DFT results

Formula & System & Theory & Remark & Initial-state In 1s binding energy relative to the average for indium in the defect-free film [eV] & ΔEB(In 1s, initial state) with respect to the same site in the defect-free cell [eV] \\
\hline
amorphous-phase InGaZnO₄ & In atom (bonded to 5 O; 2.52 Å from the defect) at an O vacancy holding one H (charge +1; as H on metal; the missing O was bonded to 3 In and 1 Zn; nearest metals Zn at 2.1 Å, In at 2.1 Å, In at 2.6 Å, In at 2.8 Å and Ga at 3.0 Å) & r2SCAN meta-GGA & not checked against measurements; a learned potential made the glass; the structure isn't a minimum in HSE06; without the cell's charged background, about 0.2 eV higher per unit of positive charge; with the core hole its sign may differ & 0.45 & 0.45 \\
In-Ga-O in the amorphous phase (In:Ga at. ratio 3:1) & In atom (bonded to 5 O; 2.70 Å from the defect) at interstitial H (charge -1; as a hydroxyl; nearest metals In at 2.7 Å, In at 2.7 Å, In at 2.7 Å, In at 2.8 Å and In at 2.9 Å) & r2SCAN meta-GGA & not checked against measurements; a learned potential made the glass; it may ionize in a larger cell; metals trap two of the electrons, and in HSE06 such forms are almost never as stable as charge +1; without the cell's charged background, about 0.2 eV higher per unit of positive charge; with the core hole its sign may differ & 0.54 & 0.50 \\
amorphous phase of In-Ga-Zn-O with 4:1:1 cation stoichiometry & In atom (bonded to 5 O; 2.59 Å from the defect) at interstitial H (charge -1; as a hydroxyl; nearest metals Ga at 2.4 Å, In at 2.6 Å, In at 2.7 Å, In at 2.8 Å and In at 3.2 Å) & r2SCAN meta-GGA & not checked against measurements; a learned potential made the glass; metals trap two of the electrons, and in HSE06 such forms are almost never as stable as charge +1; includes a lasting rearrangement of the glass; without the cell's charged background, about 0.2 eV higher per unit of positive charge; with the core hole its sign may differ & 0.34 & 0.04 \\
amorphous In-Zn oxide (In:Zn = 1:5) & In atom (with a share of the trapped electrons; neighbours O at 2.08, 2.13 and 2.18 Å; nearest metal In at 2.98 Å; 1.76 Å from the defect) at an O vacancy (charge 0; the missing O was bonded to 3 In; nearest metals In at 1.8 Å, In at 1.9 Å, In at 2.3 Å, Zn at 3.1 Å and Zn at 3.2 Å) & r2SCAN meta-GGA & not checked against measurements; a learned potential made the glass; with the core hole its sign may differ & 0.53 & 0.41 \\
amorphous phase of In-Ga-Zn-O with 10:1:1 cation stoichiometry & In atom (bonded to 5 O; 2.85 Å from the defect) at an O vacancy holding two H (charge +2; as one H on metal and a hydroxyl; the missing O was bonded to 2 In, 1 Ga and 1 Zn; nearest metals In at 2.1 Å, Zn at 2.2 Å, In at 2.2 Å, Ga at 2.4 Å and Ga at 3.7 Å) & r2SCAN meta-GGA & not checked against measurements; a learned potential made the glass; without the cell's charged background, about 0.2 eV higher per unit of positive charge; with the core hole its sign may differ & 0.22 & 0.27 \\
amorphous-phase In₂O₃ & In atom (bonded to 6 O; 2.51 Å from the defect) at interstitial H (charge +1; as a hydroxyl; nearest metals In at 2.5 Å, In at 2.5 Å, In at 2.6 Å, In at 2.7 Å and In at 2.8 Å) & r2SCAN meta-GGA & not checked against measurements; a learned potential made the glass; without the cell's charged background, about 0.2 eV higher per unit of positive charge; with the core hole its sign may differ & 0.40 & 0.08 \\
amorphous phase of In-Ga-Zn-O with 5:1:6 cation stoichiometry & In atom (bonded to 5 O and 1 H; to 5 O without the defect; 2.36 Å from the defect) at an O vacancy holding two H (charge 0; as two H on metals; the missing O was bonded to 3 In; nearest metals In at 2.0 Å, In at 2.4 Å, In at 2.5 Å, In at 2.6 Å and In at 3.1 Å) & r2SCAN meta-GGA & not checked against measurements; a learned potential made the glass; includes a lasting rearrangement of the glass; with the core hole its sign may differ & 0.37 & 0.46 \\
In-Zn-O in the amorphous phase (In:Zn at. ratio 5:1) & In atom (bonded to 6 O; 3.54 Å from the defect) at interstitial H (charge +1; as a hydroxyl; nearest metals In at 2.6 Å, In at 2.7 Å, In at 2.9 Å, In at 3.0 Å and In at 3.2 Å) & r2SCAN meta-GGA & not checked against measurements; a learned potential made the glass; without the cell's charged background, about 0.2 eV higher per unit of positive charge; with the core hole its sign may differ & 0.10 & 0.05 \\